Within HSE06, Ba on the In site (Ba<sub>In</sub>) in InAs is found to have a (+1/0) level relative to the valence band maximum of 0.27 eV and a (+1/0) level's depth below the conduction band minimum of 0.16 eV.

Within r2SCAN+rVV10, glassy AsSbSe (atomic ratio As:Sb:Se = 15:19:66) is found to have an average coordination number Z of 2.380.

Within r²SCAN, Ni<sub>8</sub>Au in #139 is found to have a main component V<sub>zz</sub> of the EFG tensor at Au of 3.68 ×10²¹ V/m², an electric field gradient asymmetry η at the gold nucleus of 0.00, an unsigned quadrupole coupling constant (QCC) of Au of 48.6 MHz and a highest NQR transition frequency for Au of 24.3 MHz.

Within HSE06 with spin–orbit coupling, Zr<sub>3</sub>N<sub>4</sub> in #62 is found to have an intrinsic Seebeck coefficient at 900 K with DOS scattering of 718 μV K⁻¹.

Within r²SCAN, MgNb<sub>4</sub>O<sub>10</sub> in #1 is found to have a square root of the a-axis mean-square displacement of Mg at 298 K of 0.073 angstrom, a root-mean-square displacement of magnesium atoms along b at 298 K of 0.074 angstrom, a u<sub>rms</sub> of Mg along c at 298 K of 0.078 angstrom, a square root of the a-axis mean-square displacement of Nb at 298 K of 0.058 angstrom, a root-mean-square displacement of niobium atoms along b at 298 K of 0.057 angstrom and a u<sub>rms</sub> of Nb along c at 298 K of 0.060 angstrom.

BiTeCl/GaSe bilayer was studied in r2SCAN+rVV10 with HSE06 band edges (remark: this method failed a lab check: barrier for holes), where its VBM of GaSe relative to BiTeCl equals 0.820 eV.

Within r2SCAN+U, Ga2CrMoO6 in C2/c is found to have a critical temperature for antiferromagnetic order of 16 K.

ZrNBr on BiITe was studied in r2SCAN+rVV10 with HSE06 band edges, where its CBM of ZrNBr relative to BiITe equals 0.308 eV.

AuGaSe<sub>2</sub> in #121 was studied in r2SCAN+rVV10, where its main component V<sub>zz</sub> of the EFG tensor at Au equals -50.3 ×10²¹ V/m², its electric field gradient asymmetry η at the gold nucleus equals 0.55, its unsigned quadrupole coupling constant (QCC) of Au equals 666 MHz and its highest NQR transition frequency for Au equals 349 MHz.

Within r2SCAN with spin–orbit coupling, SrCoNi in #74 is found to have a MAE density of 0.33 MJ/m³, a MAE of 0.11 meV per magnetic atom, a magnetic anisotropy field H<sub>K</sub> of 2.2 T, a magnetic hardness parameter √(K/(μ₀M_s²)) of 1.70 and a theoretical maximum energy product of 29 kJ/m³.

Within r2SCAN+rVV10, Sr<sub>4</sub>AuBi<sub>2</sub>Sb<sub>2</sub> in #12 is found to have a main component V<sub>zz</sub> of the EFG tensor at Au of -59.5 ×10²¹ V/m² and an electric field gradient asymmetry η at the gold nucleus of 0.18.

CrSe<sub>2</sub> in #160 was studied in r2SCAN+rVV10, where its u<sub>rms</sub> of Cr along c at 298 K equals 0.096 angstrom, its rms vibrational amplitude of chromium in a direction perpendicular to c at 298 K equals 0.078 angstrom, its u<sub>rms</sub> of Se along c at 298 K equals 0.094 angstrom and its rms vibrational amplitude of selenium in a direction perpendicular to c at 298 K equals 0.087 angstrom.

HfIr<sub>2</sub>Au in #123 was studied in r²SCAN, where its main component V<sub>zz</sub> of the EFG tensor at Hf equals -7.72 ×10²¹ V/m², its unsigned quadrupole coupling constant (QCC) of Hf equals 629 MHz, its highest NQR transition frequency for Hf equals 135 MHz, its main component V<sub>zz</sub> of the EFG tensor at Ir equals 8.56 ×10²¹ V/m² and its electric field gradient asymmetry η at the iridium nucleus equals 0.14.

Bi<sub>11</sub>Sb in #8 was studied in r2SCAN+rVV10, where its electric field gradient asymmetry η at the antimony nucleus equals 0.04.

Within r2SCAN+rVV10, HgGeSe in #11 is found to have a main component V<sub>zz</sub> of the EFG tensor at Hg of 7.99 ×10²¹ V/m², an electric field gradient asymmetry η at the mercury nucleus of 0.49, an unsigned quadrupole coupling constant (QCC) of Hg of 74.8 MHz and a highest NQR transition frequency for Hg of 38.8 MHz.

Within r2SCAN with hybrid band edges, Si covered by a-BaO (remark: a learned potential made the glass; this method failed its lab check) is found to have a CBO (barrier for electrons) of 0.726 eV and a VBO (barrier for holes) of 2.127 eV.

Within r2SCAN with spin–orbit coupling, Cd3MnI8 in R-3m is found to have an orbital moment per Mn atom for M ∥ [−1 1 −0.10] of 0.026 μB and a Mn orbital magnetic moment (spin quantization axis along [110]) of 0.026 μB.

Within r2SCAN with HSE06 band edges, a Cu-on-Sc antisite (Cu<sub>Sc</sub>) in delafossite CuScO<sub>2</sub> in #166 is found to have a (-1/-2) level relative to the valence band maximum of 2.08 eV and a (-1/-2) level's depth below the conduction band minimum of 1.52 eV.

Within r2SCAN+rVV10, Y<sub>6</sub>ZnTe<sub>2</sub> in #62 is found to have a main component V<sub>zz</sub> of the EFG tensor at Zn of 2.56 ×10²¹ V/m², an electric field gradient asymmetry η at the zinc nucleus of 0.80, an unsigned quadrupole coupling constant (QCC) of Zn of 7.54 MHz and a highest NQR transition frequency for Zn of 2.06 MHz.

Ba<sub>2</sub>Ni<sub>2</sub>Zn in #12 was studied in r2SCAN+rVV10, where its mean atomic volume equals 28 Å³/atom.

a TaCr<sub>2</sub> contact to Ga<sub>2</sub>AsSb(110) was studied in r2SCAN with HSE06 band edges (remark: this method failed its lab check), where its n-type barrier height equals 0.06 eV and its p-type barrier height equals 0.35 eV.

FeCo5Ga4 in P4/mmm was studied in r2SCAN with spin–orbit coupling, where its MAE density equals -0.25 MJ/m³ and its MAE equals -0.031 meV per magnetic atom.

Within r²SCAN, melt-quenched amorphous ZrAlSi (atomic ratio Zr:Al:Si = 51:28:21) (remark: a learned potential made the glass; the density missed its lab check) is found to have a mean coordination by solid-angle shells of 11.693 and a mean bond length by solid-angle shells of 2.998 Å.

Within r2SCAN with HSE06 band edges, interstitial Sm in SmOF in R-3m (in the growth that favours it most) is found to have an E<sub>form</sub> at the VBM (q = +1) of -0.34 eV.